r²SCAN+rVV10 run on caesium nitrite (P3_121, No. 152) finished: net magnetic moment μ = 0.0 Bohr magnetons per atom